DFT results

At the hybrid DFT (HSE06) level, Cd substituting for Mn in MnAl6 (Cmcm) (1 in 6) shows a substitution energy of 1.69 eV.
According to DFT-LDA, a (001) slab of FeCo4Ni4 intermetallic (#139) (5.2 Å slab) has a magnetization M of 1.39 μB per atom.